Simulation summary

Q: What does ωB97M(2)//PBE0-D3(BJ) give for the gas-phase reaction HfPh(OMe)3 → Hf(OMe)3 + Ph (remark: not checked against measurements)?
A: The bond dissociation enthalpy at 298 K is 368.8 kJ/mol.

Task: estimate the r2SCAN+rVV10 result for the reaction Cl* + SiMe3* → SiMe3Cl (ligand's removal by a reducing agent's fragment; following SiMe3Cl → SiMe3* + Cl*; the grafted Si is bonded to three Ru of the surface) on pristine Ru(0001) surface (surface cell area 1.01 nm²).
Answer: Bader charge of the reacting Si atom at the transition state 2.74 e and Bader charge of the reacting Cl atom at the transition state -0.67 e